Within r2SCAN+rVV10, a surface Co atom (bonded to 6 Si, and to C and Al of the adsorbate; 0.1 Å below the adsorbate-free surface's top heavy atom) beside intact adsorbed AlMe3 on CoSi2(111) (bare, Si-Co-Si termination) (θ = 0.91 nm⁻²) (remark: at best metastable, as a reacted form is lower) is found to have a shortest Co–Si bond length of 2.26 Å, a largest bond length d(Co–Si) of 2.50 Å, a length of the Co-C bond to the adsorbed species of 2.14 Å and a length of the Co-Al bond to the adsorbed species of 2.67 Å.